Formula & Symmetry & System & Functional & Remark & Maximum site-projected spin moment [μ_B] \\
\hline
manganese(II) selenide(11-20) surface & P6$_{3}$/mmc, No. 194 & 5.6 Å thick layer & HISS & not the ground state & 4.436 \\
ordered PuOI$_{0.5}$Cl$_{0.5}$ & P4mm, No. 99 & - & PBEsol & - & 4.332 \\
vanadyl molybdate(010) surface & Cm, No. 8 & 3.7 Å thick layer & PBEsol & - & 0.603 \\
CsCrTe$_{2}$ & R-3m, No. 166 & - & PBEsol & - & 3.165 \\